{"compound": "Ti2NbVO8F2", "space_group": "Cm", "system": "keeping the Zr2NbVO8F2 lattice", "method": "HSE12s", "calculated bandgap [eV]": 4.11}
{"compound": "Zn3Se2S", "space_group": "Pm", "method": "r2SCAN", "calculated bandgap [eV]": 2.06}
{"compound": "C4H5NO3", "space_group": "P212121", "system": "under an applied pressure of 1 GPa", "method": "GW (G₀W₀@r2SCAN)", "calculated bandgap [eV]": 7.37}
{"compound": "MoCo2Pt", "space_group": "I4/mmm", "system": "at 7.5 GPa", "method": "TPSS", "calculated bandgap [eV]": 0.00}
{"compound": "Ge2SeTe", "system": "sheet, -1.5% biaxial strain in its plane", "method": "N12-SX", "remark": "doubtful: it relaxed to a cell whose proportions differ from the given one's by over 8%", "calculated bandgap [eV]": 0.95}
{"compound": "SrAg6As2", "space_group": "P4/mmm", "system": "at 12 GPa", "method": "r2SCAN", "calculated bandgap [eV]": 0.00}
{"compound": "RbAg3S2", "space_group": "C2/m", "method": "HSE06", "calculated bandgap [eV]": 1.19}
{"compound": "Ta2WVTe8", "space_group": "P3m1", "system": "(0001) biaxial strain, ε = +1.6%", "method": "rev-vdW-DF2", "calculated bandgap [eV]": 0.00}
{"compound": "C14H10N2", "space_group": "P21/c", "system": "under an applied pressure of 1 GPa", "method": "r2SCAN+D4", "calculated bandgap [eV]": 2.68}
{"compound": "NaN3", "space_group": "R-3m", "method": "rMS-RPBEl", "calculated bandgap [eV]": 4.49}
{"compound": "MgB4", "space_group": "Pnma", "method": "HSE06", "calculated bandgap [eV]": 0.69}
{"compound": "2H-NbSe2", "space_group": "P63/mmc", "system": "+1% uniaxial strain along [11-20]", "method": "HSE06+D3(BJ)", "calculated bandgap [eV]": 0.00, "experiment": "unstrained NbSe2 (P63/mmc): band gap 0 eV (a metal, no gap)"}
{"compound": "Zn2In2GaGe", "space_group": "P1", "method": "MS-B86bl", "calculated bandgap [eV]": 0.00}
{"compound": "Pd6AuCu2Sn3", "space_group": "Pmmm", "system": "-1.5% biaxial strain in the (010) plane", "method": "PBEsol", "calculated bandgap [eV]": 0.00}
{"compound": "ZnIn2SnP4", "space_group": "Fmm2", "method": "HSE06", "calculated bandgap [eV]": 1.55}
{"compound": "Mo3ZrS7Te", "space_group": "Pm", "system": "keeping the Mo3VS7Te lattice", "method": "rev-vdW-DF2", "calculated bandgap [eV]": 0.00}
{"compound": "Mn3Fe3PtCo", "space_group": "P4mm", "system": "(001) biaxial strain, ε = +0.75%", "method": "BEEF-vdW", "remark": "doubtful", "calculated bandgap [eV]": 0.00}
{"compound": "CaGeS2O8", "space_group": "R-3m", "method": "r2SCAN0", "calculated bandgap [eV]": 5.88}
{"compound": "HfSnPtTe6", "space_group": "Cm", "method": "HSE06", "calculated bandgap [eV]": 0.52}
{"compound": "Mg2BeCd3Te6", "space_group": "P3m1", "method": "HSE06", "calculated bandgap [eV]": 1.97}
{"compound": "Fe3CoPd2Ni6", "space_group": "P4mm", "system": "(110) biaxial strain, ε = +1.5%", "method": "TM", "calculated bandgap [eV]": 0.00}
{"compound": "RuIn3", "space_group": "P42/mnm", "system": "(110) biaxial strain, ε = +2%", "method": "CAM-B3LYP", "calculated bandgap [eV]": 2.67}
{"compound": "HfNbS3Te", "space_group": "P3m1", "system": "[1-100] axis strained uniaxially by +0.75%", "method": "PBEsol+DMFT", "calculated bandgap [eV]": 0.00}
{"compound": "ordered Mg0.5Hg0.5S0.25Te0.75", "space_group": "R3m", "system": "keeping the Cd2Hg2STe3 lattice", "method": "PBEsol", "calculated bandgap [eV]": 0.00}